| formula | space group | system | method | remark | isotropic hyperfine coupling constant of ¹⁷⁷Hf [MHz] | axial part (A∥ − A_iso)/2 of the ¹⁷⁷Hf hyperfine tensor [MHz] |
|---|---|---|---|---|---|---|
| monoclinic HfO2 | - | carbon–titanium defect pair (CO–TiHf), charge +1, spin 1/2, on the O site with 3 Hf at a mean 2.08 Å, about C1 symmetry, nucleus: Hf with 6 O at 2.03 to 2.24 Å and 1 C at 2.68 Å, 2.68 Å from the atom with the most spin | HSE06 | hardly checked against measurements for such a metal; this charge is never the stable one; the isotropic part lacks core polarization | 10.8 | 1.73 |
| HfZrO4 | No. 7 | fluorine–yttrium defect pair (FO–YZr), polar orthorhombic phase, Hf and Zr in alternate (001) planes, charge +1, spin 1/2, on the O site with 1 Hf and 2 Zr at a mean 2.11 Å, about C1 symmetry, nucleus: Hf with 7 O at 2.09 to 2.24 Å, 2.12 Å from the atom with the most spin | DD-PBE0 on HSE06 geometries | a lower, rearranged state exists; the isotropic part lacks core polarization | -17.8 | -0.58 |
| HfSiO4 | No. 141 | fluorine–fluorine defect pair (FO–FO), charge +1, spin 1/2, about C2 symmetry, nucleus: Hf with 8 O at 2.11 to 2.27 Å, 3.66 Å from the atom with the most spin, mean of 2 alike | r2SCAN on HSE06 geometries | this charge is never the stable one; the isotropic part lacks core polarization | 6.78 | 0.48 |